Calculations on tetragonal scheelite BiVO4 (I41/a) with G0W0 from r²SCAN (with r²SCAN's spin-orbit coupling added) yield a computed minimum direct gap minus fundamental gap from G0W0 with spin-orbit coupling of 0.07 eV.
Calculations on Ag2Ga2SeS3 (#5) with G0W0 from r²SCAN (with r²SCAN's spin-orbit coupling added) yield a computed minimum direct gap minus fundamental gap from G0W0 with spin-orbit coupling of 0.00 eV.
With G0W0 from r²SCAN (with r²SCAN's spin-orbit coupling added), we obtain for ordered Mg0.5Cd0.5Se (#115) a computed minimum direct gap minus fundamental gap from G0W0 with spin-orbit coupling of 0.00 eV.
Calculations on ReTe2 (#2) with G0W0 from r²SCAN (with r²SCAN's spin-orbit coupling added) yield a computed minimum direct gap minus fundamental gap from G0W0 with spin-orbit coupling of 0.35 eV.